DFT results

Crystal; Symmetry; System; Method; Remark; ΔE_sub [eV]
L12 TiPd₃; -; Ga_Ti defect, 1 in 8; hybrid DFT (HSE06); doubtful: it includes the strain energy of another functional's geometry; -0.1
WFe2Ni; P4/mmm; Co substituting for Fe, 1 in 16; DFT-PBEsol; -; -0.1